First-principles data

At the ωB97M-V/SMD//B3LYP-D4 with 12 explicit outer waters level, the formation of [AsCl(OH)2] and H2O from [As(OH)3], Cl⁻ and H⁺ in aqueous solution (remark: not checked against measurements, and ωB97M-V/SMD's mean absolute error on binding constants is 1.8 log units; a structure keeps a stray imaginary mode) shows a logarithm of the equilibrium constant (log_10 K) at 25 °C of -2.8 and a standard Gibbs free energy of reaction at 25 °C of 16.3 kJ mol⁻¹.